DFT results

Within rev-vdW-DF2, BNB/Ru(10-15) is found to have a shortest adsorbate-to-substrate B–Ru bond distance of 2.22 angstrom, a shortest adsorbate-to-substrate N–Ru bond distance of 2.16 angstrom and a B–N bond length in the adsorbate of 1.44 angstrom.